DFT results

## NbK7As4 (Pmn21), strontium-for-potassium substitution (Sr_K) (3-fold site), 1 in every 14 substituted
LDA results
remark: doubtful: the moment doesn't fit the electron count, so bands are partly filled on this k-mesh
net spin moment of the cell: 0.834 μB
largest spin moment on one atom: 0.207 μB

## RhInF6 (C2/m), isolated sheet, 1 monolayer
r2SCAN+D3(BJ) results
ionization potential: 7.62 eV

## Pt2Rh5(101) (I4/mmm), film 8.0 angstroms in thickness
SevenNet-0 (machine-learned potential) results
surface energy: 1.95 J/m²

## In6AuPd5 (P2/m)
PET-OMAD-S (machine-learned potential) results
remark: doubtful
bulk modulus: 120 GPa

## NiBa4 (Fdd2), neutral barium vacancy (V_Ba) (14-fold site), 30 atoms/cell
r2SCAN results
mean outward shift of the defect site's first shell of neighbours: 0.301 Å
largest shift of a host atom: 0.311 Å

## trirutile Bi2MgO6, tungsten-for-bismuth substitution (W_Bi), 1 in every 8 substituted
HSE06 results
substitution energy: -5.42 eV

## MoReV2S8 (Pmm2), neutral sulfur vacancy (Vac_S) (next to 2 Mo and 1 V), 24 atoms/cell
HSE06 results
density of states within about 0.4 eV of the Fermi level: 0.091 states/eV per atom
spin polarisation near the Fermi level: -45.66 %
net spin moment of the cell: 1.969 μB
largest spin moment on one atom: 1.125 μB

## IrK2O4 (C2/m), neutral oxygen vacancy (V_O) (next to 1 Ir), vs. pure elements, 28 atoms/cell
r2SCAN results
remark: doubtful
defect formation energy: 1.65 eV

## Sn2CuNi(11-20) (P-3m1), film 8.0 angstroms in thickness
r2SCAN results
mean distance to the nearest neighbour: 2.547 Å
distance between the film's outermost nuclei: 6.022 Å
shortest distance between two atoms: 2.529 Å

## Sc5SbSe4 (Immm)
BEEF-vdW results
density of states within about 0.2 eV of the Fermi level: 0.606 states/eV per atom

## Co2Fe3Mn2(110) (C2/m), film 7.6 angstroms in thickness
PBEsol results
density of states within about 0.2 eV of the Fermi level: 1.352 states/eV per atom
spin polarisation near the Fermi level: -5.15 %
largest spin moment on one atom: 2.514 μB

## Hg2CdSe2Te(100) (Cmc21), film 6.6 angstroms in thickness
vdW-DF2 results
electron affinity: 4.60 eV

## Ti2NbRuAl4 (Pmmm), neutral Ti-on-Al antisite (next to 4 Al, 4 Nb and 4 Ti), 32-atom cell
r2SCAN-L results
density of states within about 0.4 eV of the Fermi level: 0.679 states/eV per atom

## Ga2AlN3 (P-4m2), C substituting for N (site 1 of 3), 1 in 24
PBEsol results
calculated gap between filled and empty levels: 0.000 eV

## ordered Ba0.5Sr0.5ZrO3(100) (I-42m), film 5.8 angstroms in thickness
TPSS results
remark: doubtful: it includes the strain energy of another functional's geometry
surface energy: 0.96 J/m²

## Cu4Sc2Lu2O4Se3S (I4mm)
PBEsol results
energy of formation: -1.92 eV per atom